Within DFT (r2SCAN), Na2MnGeO4 in Pc is found to have a maximum spin magnetic moment on a single atom of 4.470 Bohr magnetons.
Within B3LYP, RbNiCl3 in P63/mmc (-2.25% biaxial strain in the (0001) plane, other dimensions held) is found to have a magnetization M of 0.40 μB/atom.